Computed values

fluorine interstitial (F_i) in low-density amorphous InGaZnO4, density 5.24 g/cc, mean over sites, Fermi level at the conduction band minimum, against ½F2 by HISS (remark: a learned potential made the glass; not checked against measurements) -> formation energy in charge state -1 -3.83 eV